{"compound": "AgCuMgSiSe4", "space_group": "I-4, No. 82", "method": "LDA", "direction-averaged hole mass mh (harmonic mean) [m₀]": 0.244}
{"compound": "Ag2NiAl3", "space_group": "P4/mmm, No. 123", "method": "SevenNet-0 (machine-learned potential)", "remark": "doubtful: it relaxed to a cell whose proportions differ from the given one's by over 8%", "C11 [GPa]": 140.7, "C12 [GPa]": 105.2, "C13 [GPa]": 89.01, "C33 [GPa]": 124.9, "C44 [GPa]": -6.07}